When indium substituting for strontium in rhombohedral Sr3ScRhO6 (space group R-3c, #167) (1 in 12) is calculated with PBEsol, the energy of substitution is 4.96 eV. We ran LDA on Sb substituting for Nb (site 1 of 3) in Nb2SSe3 (space group P-6m2) (1 in 12) (remark: doubtful: it includes the strain energy of another functional's geometry) and found that its energy of substitution is 4.03 eV. When tantalum substituting for hafnium (next to 9 Hf, 1 Mo and 4 Pd) in tetragonal Hf4MoPd (space group P4/mmm, #123) (1 in 16) is calculated with MACE-MPA-0 (machine-learned potential), the energy of substitution is 0.58 eV. When palladium substituting for iridium in trigonal Mg3Y3Ir2Al (space group P31m, #157) (1 in 6) is calculated with PBEsol, the energy of substitution is -0.32 eV.